Q: What does DFT-PBEsol give for ordered In0.5Ga0.25Al0.25Sb (space group P-4m2, no. 115)?
A: The formation energy per atom is -0.08 eV per atom.